Computed values

| compound | symmetry | functional | result | observed |
|---|---|---|---|---|
| K2Sn2S5 | C2/c | r2SCAN+rVV10 | modulus of rigidity (G) 16.8 GPa; Young's modulus 42.7 GPa; Poisson's ratio σ 0.27; density ρ 3.36 g/cm^3; bulk modulus −V(∂P/∂V) 29.6 GPa; Ranganathan–Ostoja-Starzewski anisotropy index 0.61 | density 3.33 g/cm³ (monoclinic, X-ray) |
| Co8O2(TeO6)(AsO4)2 | P21/c | r2SCAN+U | main component V_zz of the EFG tensor at As 5.15 ×10²¹ V/m²; electric field gradient asymmetry η at the arsenic nucleus 0.37; absolute value of the nuclear quadrupole coupling constant of arsenic 38.8 MHz; highest As NQR frequency 19.8 MHz; main component V_zz of the EFG tensor at Te -2.32 ×10²¹ V/m²; electric field gradient asymmetry η at the tellurium nucleus 0.41 | - |
| CsCl-type ScCo | - | r2SCAN | electron occupation of the 3d subshell per scandium atom 2.0; scandium 3d band centre (filled states only, Fermi level at zero) -1.82 eV; electron occupation of the 3d subshell per cobalt atom 7.9; cobalt 3d band centre (filled states only, Fermi level at zero) -1.80 eV | - |
| C14H10Au2CuN6 | No. 14 | r2SCAN+rVV10 | average net Bader charge per Cu atom 1.24 e; average net Bader charge per Au atom 0.31 e; average net Bader charge per C atom 0.39 e; average net Bader charge per N atom -1.38 e; average net Bader charge per H atom 0.10 e | - |
| Rb3Mg2USe6 | No. 12 | r2SCAN+rVV10 | formation energy per atom -1.48 eV atom⁻¹ | - |
| Sc2CoNi3Si4 | No. 115 | r2SCAN | PDOS(E_F) of scandium 3d orbitals per eV per atom of Sc 0.66; PDOS(E_F) of cobalt 3d orbitals per eV per atom of Co 0.65; PDOS(E_F) of nickel 3d orbitals per eV per atom of Ni 0.30; PDOS(E_F) of silicon 3p orbitals per eV per atom of Si 0.25 | - |
| NaTlYCl5 | No. 15 | r2SCAN+rVV10 | main component V_zz of the EFG tensor at Y 4.76 ×10²¹ V/m²; electric field gradient asymmetry η at the yttrium nucleus 0.61 | - |
| CoRuZnSn | No. 216 | r2SCAN | density of states at the Fermi level with spin-orbit coupling 0.27 per eV per atom | - |